Simulation summary

Q: What does DFT (r2SCAN) give for a zinc divacancy in zinc blende ZnSe (net charge -2 e) (remark: such values missed their lab check, which had only other elements)?
A: The initial-state Se 3d binding-energy shift from the perfect crystal (one atom 4.1 Å from the defect's centre) is -1.29 eV, the initial-state Se 3d binding-energy shift from the perfect crystal (one atom 4.2 Å from the defect's centre) is -0.83 eV, the initial-state Zn 2p binding-energy shift from the perfect crystal (mean over 2 atoms 4.4 Å from the defect's centre) is -0.81 eV, the initial-state Zn 2p binding-energy shift from the perfect crystal (mean over 2 atoms 5.1 Å from the defect's centre) is -0.81 eV, the initial-state Zn 2p binding-energy shift from the perfect crystal (mean over 2 atoms 5.2 Å from the defect's centre) is -0.73 eV and the initial-state Zn 2p binding-energy shift from the perfect crystal (one atom 5.9 Å from the defect's centre) is -0.74 eV.